Calculated properties

Compound	Space group	Case	Theory	Remark	Result	experiment
ordered Al$_{0.5}$In$_{1.5}$S$_3$	R3, rhombohedral	tin substitutional on aluminum, on 1 of 4 sublattice sites	PBE0	doubtful: the moment doesn't fit the electron count, so bands are partly filled on this k-mesh	computed widest gap near the Fermi level 1.437 eV; computed gap between filled and empty levels 0.000 eV; net spin moment of the cell 0.750 μB; largest spin moment on one atom 0.153 μB	-
ordered AlP$_{0.375}$As$_{0.625}$	R3m, rhombohedral	neutral missing aluminum atom (site 8 of 8), 48 atoms/cell	HSEsol	doubtful: a missing or small moment may come from starting with too little spin, or none	computed widest gap near the Fermi level 0.659 eV; computed gap between filled and empty levels 0.000 eV; net spin moment of the cell 0.000 μB; largest spin moment on one atom 0.005 μB	-
MgCdAl4O8	F-43m	neutral O vacancy (next to 3 Al and 1 Mg), 28-atom cell	HSE06@PBE	-	computed widest gap near the Fermi level 2.564 eV; computed gap between filled and empty levels 2.564 eV	-
zinc-blende GaP	F$\bar{4}$3m, cubic	neutral gallium self-interstitial, 32 atoms/cell	DFT (LDA)	-	computed widest gap near the Fermi level 0.603 eV; computed gap between filled and empty levels 0.000 eV	GaP (F-43m): band gap 2.3 eV (p-type)